Ga2Se3 monolayer in the α-In2Se3 structural family, -4% biaxial strain, single-domain P reversal at frozen lattice, initial state fourfold-metal down and sixfold-metal up, s is path length over all atoms by r2SCAN+rVV10 (remark: not checked against measurements) => electrostatic potential difference at s = 2.1 Å (top vacuum minus bottom vacuum) 0.00 V